{"formula": "Pd4AgTe", "sg": "P21/m", "xc": "r2SCAN+rVV10", "V/N [A^3/atom]": 16.7}
{"formula": "Bi2Ge3Se6", "sg": "R3m", "xc": "optB86b-vdW", "net magnetization [μB/atom]": 0.00}
{"formula": "scandium nickel arsenide (Sc₃NiAs₂)", "sg": "#62", "xc": "r²SCAN", "net magnetization [μB/atom]": 0.00}
{"formula": "gamma2-Mn₅Al₈", "xc": "PBEsol+DMFT at 600 K with a fixed double counting", "percentage of magnetic-ion-derived states at the poorer edge of the DMFT gap E_g, reported as 0 if E_g is zero or set by a wide band [%]": 0.00}